Computed values

Calculations on B on the Al site (B_Al) in AlN with HSE06 yield a highest stable defect charge state of 1 e and a lowest thermodynamically stable charge state of 0.00 e.